Crystal	Method	Remark	Thermal conductivity (Allen-Feldman, 100 K) [W m-1 K-1]	Thermal conductivity (Allen-Feldman, 150 K) [W m-1 K-1]	Thermal conductivity (Allen-Feldman, 200 K) [W m-1 K-1]	Thermal conductivity (Allen-Feldman, 250 K) [W m-1 K-1]	Thermal conductivity (Allen-Feldman, 400 K) [W m-1 K-1]	Thermal conductivity (Allen-Feldman, 500 K) [W m-1 K-1]
amorphous Ge44Te32Se24	r²SCAN+rVV10	a learned potential made the glass; this method failed its lab check; its conductivities tend to be low	0.157	0.165	0.169	0.170	0.172	0.173